crystal  symmetry  method  L* (CIELAB colour)  colour parameter a*  b* value  chroma in the CIE L*a*b* colour space
GaKSb  Pmmn  r2SCAN+rVV10  72  -2  -1  2
AuAc2O2  I4/mmm  r2SCAN  41  -9  -14  17
SnAu2Ca  Fm-3m  r2SCAN  89  5  3  6
AlGa2Au4Y  R-3m  r2SCAN  83  0.00  2  2
Ti4GeSi3  P21/m  r2SCAN  75  1  5  5
GaZn8Cu2  C2/m  r2SCAN  91  -2  -1  2
Ga4PdRh3La2  P-4m2  r2SCAN  79  -4  0.00  4
Pt5SiBi  P4/mmm  r2SCAN  83  -3  0.00  3